Simulation summary

| Formula | Symmetry | System | Method | Remark | Result |
|---|---|---|---|---|---|
| Q³ α-cristobalite SiO2(101) surface (4.9 SiOH nm⁻²) | - | band of the Si-O stretch of OH bonded to Si (mixed with the motion of the slab's own bonds; the higher in wavenumber of 2 such; one mode per cell) at the reacting site after the step O-H* + SiH3(NiPr2) → O-SiH3* + HNiPr2, supercell cross-section 1.6 nm² | DFT-PBEsol | such values missed their lab check in r2SCAN+rVV10; another conformer than in r2SCAN+rVV10; the product may have lower forms | harmonic vibrational wavenumber ν̃ 962 cm-1 |
| monoclinic ZrO2 | P21/c | La on Zr's site next to Si on Zr's site, charge -1, C1 symmetry, local vibrational mode: the 3rd highest of 3 | DFT-r2SCAN | its lab check passed, but had no case like this; may lie within the host's longitudinal optical band | ω_harm 828 cm-1; harmonic wavenumber for ²⁸Si → ³⁰Si isotopic substitution at the Si atom of the defect 820 cm-1 |
| bare Mo(110) surface | - | band of the bend of CH bonded to two C and Mo (mixed with the C-C stretch of CH bonded to two C and Mo; the higher in wavenumber of 2 such; one mode per cell) at the reacting site after the step RuCp2 → Ru(C5H5)* + C5H5*, supercell cross-section 1.1 nm² | DFT-PBEsol | such values missed their lab check in r2SCAN+rVV10; the product may have lower forms | harmonic vibrational wavenumber ν̃ 1302 cm-1 |
| wurtzite GaN | P63mc | Li on Ga's site next to Sn on Ga's site, charge -1, Cs symmetry, local vibrational mode: the highest of 9, mostly of atoms other than the defect's Li | RPBE at r2SCAN's lattice | may lie within the host's longitudinal optical band | ω_harm 743 cm-1 |
| 2H-WS2 | P63/mmc | C on S's site, 2H polytype, at the measured lattice, charge -2, C3v symmetry, local vibrational mode: the highest of 3, 2-fold degenerate | DFT-r2SCAN | - | ω_harm 641 cm-1; harmonic vibrational frequency ω calculated with the smaller number of displacements used for comparing DFT functionals 647 cm-1; harmonic frequency with ¹³C substituted for ¹²C at the defect C atom 617 cm-1 |
| amorphous InGaZnO4 with a surface OH density of 6.9 nm⁻² | - | band of the O-H stretch of hydrogen-bonded OH bonded to Ga and In (one mode per cell) at the reacting site before the step O-H* + HfCl4 → O-HfCl3* + HCl, supercell cross-section 1.2 nm² | rev-vdW-DF2 | such values missed their lab check in r2SCAN+rVV10; one small patch, and a learned potential made the glass | harmonic vibrational wavenumber ν̃ 3225 cm-1 |
| bare Ru(0001) surface | - | band of the up-and-down vibration of H bonded to three Ru (mixed with the in-plane vibration of H bonded to three Ru; one mode per cell) at the reacting site after the step BH3 → BH2* + H*, supercell cross-section 1.0 nm² | DFT-PBEsol | such values missed their lab check in r2SCAN+rVV10; the product may have lower forms | harmonic vibrational wavenumber ν̃ 1254 cm-1 |
| zinc-blende AlAs | F-43m | C on As's site next to a vacancy of As, charge +2, Cs symmetry, local vibrational mode: the 3rd highest of 8, mainly a stretch of Al-C | RPBE at r2SCAN's lattice | the structure may be metastable in r2SCAN | ω_harm (64-site cell, 1 k-point) 564 cm-1 |
| β-Si3N4(0001) with NH2 and NH coverages of 6.0 and 6.0 nm⁻² | - | band of the N-H stretch of NH bonded to two Si (one mode per cell) at the reacting site after the step N-H* + HfCl4 → N-HfCl3* + HCl, supercell cross-section 1.5 nm² | rev-vdW-DF2 | such values missed their lab check in r2SCAN+rVV10; the product may have lower forms | harmonic vibrational wavenumber ν̃ 3412 cm-1 |
| InP | - | Si_In-V_P complex, charge 0, Cs symmetry, local vibrational mode: the highest of 6 | HSE06 at r2SCAN's lattice | - | ω_harm (64-site cell, 1 k-point) 378 cm-1 |
| diamond (C) | - | Sn_C-C_i complex, charge +1, Cs symmetry, local vibrational mode: the highest of 4 found about its light atoms | PBEsol at r2SCAN's lattice | the defect has a further local mode, which wasn't calculated | ω_harm 1905 cm-1 |
| 4H-SiC | P63mc, no. 186 | vanadium-for-silicon substitution complexed with a hydrogen interstitial, 4H polytype, charge -1, nearly C3v symmetry, local vibrational mode: the 3rd highest of 3 | PBEsol at r2SCAN's lattice | - | ω_harm 1176 cm-1 |
| hydroxylated m-HfO2(-111) with 2.3 terminal and 2.3 bridging OH groups per nm² | - | band of the antisymmetric Si-Cl stretch of Cl bonded to Hf and Si (mixed with the antisymmetric Hf-O stretch of O bonded to three Hf and Si; one mode per cell) at the reacting site after the step O-H* + Si2Cl6 → O-Si(SiCl3)Cl2* + HCl (SiCl3 = trichlorosilyl), supercell cross-section 1.3 nm² | DFT-PBEsol | such values missed their lab check in r2SCAN+rVV10; the product may have lower forms | harmonic vibrational wavenumber ν̃ 390 cm-1 |
| hydroxylated α-Al2O3(0001) surface with 15.3 bridging OH groups per nm² | - | band of the Al-O stretch of OH bonded to two Al and Ru (one mode per cell) at the reacting site after the step O-H* + RuCp2 → O-Ru(C5H5)* + CpH, supercell cross-section 1.4 nm² | r2SCAN+rVV10 | such values missed their lab check in r2SCAN+rVV10; the product may have lower forms; less sure, as it couples to atoms that were held | harmonic vibrational wavenumber ν̃ 664 cm-1; harmonic wavenumber after deuteration (H → D) 660 cm-1 |
| wurtzite BeO | P63mc | Li on Be's site next to interstitial H, charge 0, Cs symmetry, local vibrational mode: the only one, mainly a stretch of O-H | PBEsol at r2SCAN's lattice | rough, as the stretch pulls hard on its neighbours | ω_harm 3318 cm-1 |
| Si(110) surface with all other sites capped by H | - | band of the Si-H stretch of SiH bonded to three Si (one mode per cell) at the reacting site after the step Cl* + H* → HCl(g) (at two top atoms that face each other across a trough (Ge-Cl and Ge-H)), supercell cross-section 1.3 nm² | r2SCAN+rVV10 | the product may have lower forms | harmonic vibrational wavenumber ν̃ 2146 cm-1; anharmonic frequency (Morse estimate) 2066 cm-1; harmonic wavenumber after deuteration (H → D) 1543 cm-1 |